{"formula": "activated complex of the gas-phase reaction in which SiH2Cl2 silylates NiCl2 to yield Ni(SiHCl2)Cl and HCl", "case": "singlet reaction channel", "xc": "ωB97X-V", "Ni-Cl distance (breaking bond) [Å]": 2.09, "Ni-Cl Mayer bond order (breaking bond)": 0.85, "H-Si distance (breaking bond) [Å]": 2.50, "H-Si Mayer bond order (breaking bond)": 0.07, "Ni-Si distance (forming bond) [Å]": 2.26, "Ni-Si Mayer bond order (forming bond)": 0.70}